DFT results

- NiZnF$_{5}$ [C2/c]: r²SCAN+U c$_{v}$ at 298 K 0.662 J/(g K)
- L12 Mn3Ir [Pm-3m]: r2SCAN maximum phonon frequency 303 cm^-1, average phonon frequency 181 cm^-1, θ$_{D}$ (from mean phonon frequency) 347 K, largest frequency gap in the phonon band structure 0 cm^-1, zero-point vibrational energy (ZPVE) 33.6 meV per atom, c$_{v}$ at 298 K 0.261 J/(g K)
- Tl$_{2}$SiSe$_{3}$ [P-1]: HSE06 electronic contribution to the dielectric constant 7.28, refractive index n 2.70, Δn 0.276, sub-bandgap reflectance 0.211, electronic contribution to the polarizability 27.7 Å³ per formula unit
- chalcopyrite GaAs$_{0.5}$P$_{0.5}$, Ga 2p3/2 level: HSE06 core-electron binding energy (CEBE) measured from the VB top 1113.59 eV
- HgSnS [Cmcm], electrons: HSE06+SOC (PF/τ)_max (300 K) 3.4 ×10¹⁰ W/(m K² s), (PF/τ)_max (600 K) 7.7 ×10¹⁰ W/(m K² s), (PF/τ)_max (900 K) 14 ×10¹⁰ W/(m K² s)
- Cu3NbTe3Se [R3m]: r²SCAN and r²SCAN+rVV10 refractive index for light polarized perpendicular to the c axis 3.012, n$_{c}$ 2.908
- Sc4Te5S [C2/m], at 600 K: r²SCAN+rVV10 v$_{median}$ of heat carriers along the axis of largest κ 1.3 km s⁻¹, median relaxation time τ of the heat carriers in the direction of maximum thermal conductivity 5.8 ps
- Ag$_{3}$PF$_{8}$ [C222], free carriers (electrons): HSE06+SOC thermopower S with 1e+18 carriers/cm³ at 300 K -458 μV/K, thermopower S with 1e+19 carriers/cm³ at 300 K -264 μV/K, thermopower S with 1e+20 carriers/cm³ at 300 K -99 μV/K, thermopower S with 1e+21 carriers/cm³ at 300 K -22 μV/K
- Ga$_{2}$Mg$_{2}$SeS$_{4}$ [P-3m1], temp. 600 K: r²SCAN+rVV10 50% thermal conductivity accumulation frequency 71 cm^-1, 90% thermal conductivity accumulation frequency 125 cm^-1
- NH6PO4 [I-42d], electrons: r²SCAN+SOC thermopower S with 1e+18 carriers/cm³ at 900 K -551 μV/K, thermopower S with 1e+19 carriers/cm³ at 900 K -354 μV/K, thermopower S with 1e+20 carriers/cm³ at 900 K -169 μV/K
- YCd3 [Fm-3m]: r2SCAN electron-phonon interaction constant λ$_{el}$-ph 0.33, relative contribution of the three lowest phonon branches to λ 52 %, superconducting transition temperature 0.00 K, T$_{c}$ (anisotropic) 0.00 K, renormalized Sommerfeld coefficient γ$_{0}$(1 + λ$_{ep}$) 3.8 mJ/(K² mol of formula units), N(E$_{F}$) for both spins 0.30 per eV per atom
- AlBaGe [P-6m2]: r2SCAN one-dimensional r.m.s. amplitude of vibration of barium atoms at 298 K 0.102 Å, one-dimensional r.m.s. amplitude of vibration of aluminum atoms at 298 K 0.169 Å, one-dimensional r.m.s. amplitude of vibration of germanium atoms at 298 K 0.121 Å
- Sc$_{2}$Se$_{2}$S [C2/m], free holes: HSE06+SOC thermopower S with 1e+18 carriers/cm³ at 300 K 440 μV/K, thermopower S with 1e+19 carriers/cm³ at 300 K 250 μV/K, thermopower S with 1e+20 carriers/cm³ at 300 K 96 μV/K, thermopower S with 1e+21 carriers/cm³ at 300 K 30 μV/K
- Bi$_{2}$Sr$_{2}$O$_{5}$ [P2$_{1}$/c]: r2SCAN theoretical band gap E$_{g}$ 2.52 eV
- Pd$_{3}$Se$_{4}$ [Fd-3m]: r2SCAN plasma frequency ω$_{p}$ 2.8 eV, root-mean-square Fermi velocity 0.37 ×10⁶ m/s, N(E$_{F}$) for both spins 0.46 per eV per atom, electron-phonon interaction constant λ$_{el}$-ph 0.40, λ$_{tr}$ 0.39, energy below which phonons contribute 50% of the transport coupling constant λ$_{tr}$ 13 meV
- LaCu3Co4O12 [Im-3]: r²SCAN+U Fröhlich coupling constant α for electrons 0.695, electron polaron binding energy E$_{p}$ 37 meV, polaron-renormalized electron effective mass 2.0 m_e, average LO phonon energy 53 meV